Computed values

- Nb₂B (#63): B3LYP volume per atom 13.9 Å3/atom
- Ca₂InSbSe₄ (#65): rev-vdW-DF2 volume per atom 26.6 Å3/atom